First-principles data

Task: estimate the r²SCAN+rVV10 result for a neutral tellurium-site vacancy (V_Te) in Li2Sr2AgAsTe2 (P63/mmc, hexagonal) (under tellurium-rich conditions).
Answer: ΔEf 4.5 eV

Task: estimate the r²SCAN result for palladium platinum arsenide (PdPt2As) (Cmcm, orthorhombic).
Answer: density 14.39 g/cm^3, energy above the convex hull of competing phases 62 meV/atom, atomization energy per atom 4.80 eV per atom and density of states at the Fermi level 0.41 per eV per atom

Q: What does r²SCAN give for Ga9Ge2SiBiAs5 (C2, monoclinic)?
A: The net magnetization is 0.0 μB per atom.

Q: What does r²SCAN give for a (131)-oriented surface of scandium titanium nitride (ScTi2N3) (C2/m, monoclinic)?
A: The specific surface energy is 1.5 J m⁻².

Q: What does RPBE give for a (011)-oriented surface of dimolybdenum phosphide (Mo2P) (P21/m, monoclinic) (remark: on (011), next to Mo)?
A: The activation barrier Ea for dissociating gaseous N2 on the surface, calculated with the RPBE functional is 1.03 eV, the DFT-RPBE N2 dissociation barrier relative to the adsorbed molecule is 1.78 eV, the DFT-RPBE transition state energy for dissociative chemisorption of N2 is 1.03 eV and the RPBE dissociative adsorption energy of N2 (adjacent fragments) is -0.09 eV.

Task: estimate the r²SCAN+rVV10 result for BeGaAsTe (I212121, orthorhombic).
Answer: volume per atom 22 A^3/atom

Task: estimate the r²SCANh result for Cu2InBSe4 (I-4, tetragonal).
Answer: calculated smallest valence-to-conduction band separation at the same k-point 1.66 eV, density 5.75 g/cm^3 and energy above the convex hull of competing phases 28 meV/atom

Task: estimate the r²SCAN result for lutetium indium zirconium nitride (Lu15In4ZrN20) (R3m, rhombohedral).
Answer: ΔEf -1.6 eV per atom

Task: estimate the r²SCAN result for a neutral Sc vacancy in Sc4Pt12Be (Im-3m).
Answer: total magnetic moment change ΔM upon vacancy formation 0.00 Bohr magnetons

Task: estimate the r²SCAN+rVV10 result for a (12-32)-oriented surface of α-elemental mercury.
Answer: specific surface energy 0.5 J m⁻²

Q: What does r²SCAN give for CuGaGe2N4 (I-4, tetragonal)?
A: The net magnetization is 0.0 μB per atom.

Q: What does HSE06+D3 give for Li2SiTeSe2 (Cmc21, orthorhombic)?
A: The net magnetization is 0.0 μB per atom.

Task: estimate the r²SCAN+U result for Cs3TlMo2(SO4)6 (P-3, trigonal).
Answer: modulus of elasticity in shear 17 GPa and Young's modulus (Y) 42 GPa

Q: What does r²SCAN give for the Ba-Rh-Ga-Bi compound BaRh8Ga6Bi2 (P4/nmm, tetragonal)?
A: The modulus of elasticity in shear is 50 GPa and the Young's modulus (Y) is 130 GPa.

Task: estimate the r²SCAN result for KYPt4 (P-3m1).
Answer: volume per atom 19 A^3/atom

Q: What does r²SCAN give for PtCu6 (R-3m)?
A: The density is 11.29 g/cm^3, the energy above the convex hull of competing phases is 52 meV/atom, the atomization energy per atom is 4.20 eV per atom and the density of states at the Fermi level is 0.29 per eV per atom.

Q: What does r²SCAN give for a (331)-oriented surface of Heusler ScPd2Sn?
A: The specific surface energy is 1.4 J m⁻².

Q: What does r²SCAN give for the (11-20) surface of IrPt3Sb4 (P-3m1)?
A: The specific surface energy is 0.8 J m⁻².

Task: estimate the r²SCAN result for the Er-Rh-Pt compound Er4Rh3Pt9 (Pm-3m, cubic) (remark: 4f moments left out; the magnetic order is undecided).
Answer: net magnetization 0.1 μB per atom

Q: What does r²SCAN give for ordered Hg0.25Zn0.75Te (I-42m, tetragonal)?
A: The net magnetization is 0.0 μB per atom.

Task: estimate the r²SCAN result for Ti2PtBN (R-3m, rhombohedral).
Answer: volume per atom 11 A^3/atom

Task: estimate the r²SCAN+rVV10 result for the Na-Mg-Rh-Bi compound Na26Mg26RhBi25 (P4, tetragonal) (nonmagnetic calculation).
Answer: ΔEf -0.5 eV per atom

Q: What does r²SCAN give for CdIn2Zr2S8 (Imm2)?
A: The bulk modulus B0 is 53 GPa.

Q: What does r²SCAN give for the (102) surface of PdSn (Pnma)?
A: The specific surface energy is 1.1 J m⁻².

Q: What does r²SCAN give for lithium beryllium niobium oxide (LiBeNbO3) (P3m1, trigonal)?
A: The net magnetization is 0.0 μB per atom.

Task: estimate the r²SCAN+rVV10 result for a neutral oxygen-site vacancy (V_O) in Sn5GeO12 (Pmmm, orthorhombic) (under oxygen-rich conditions).
Answer: ΔEf 3.2 eV

Task: estimate the r²SCAN result for a (110)-oriented surface of Zr-Mn-Fe-Co compound Zr4Mn3Fe3Co2 (Amm2, orthorhombic).
Answer: specific surface energy 2.2 J m⁻²

Q: What does r²SCAN give for a (111)-oriented surface of iron nickel arsenide (FeNiAs) (Pm, monoclinic)?
A: The specific surface energy is 1.0 J m⁻².

Task: estimate the r²SCAN result for iron boride (FeB3) (P63/mmc, hexagonal).
Answer: density 4.85 g/cm^3, energy above the convex hull of competing phases 54 meV/atom, atomization energy per atom 5.89 eV per atom and density of states at the Fermi level 0.43 per eV per atom

Task: estimate the r²SCAN result for Lu5MgAl5SiO18 (P21, monoclinic).
Answer: modulus of elasticity in shear 128 GPa and Young's modulus (Y) 322 GPa

Q: What does r²SCAN+rVV10 give for calcium bismuth oxide (CaBi2O6) (P-31m, trigonal)?
A: The bulk modulus B0 is 95 GPa.

Q: What does r²SCAN give for a (110)-oriented surface of iridium copper boride (Ir2CuB) (Cmcm, orthorhombic)?
A: The WF is 5.2 eV.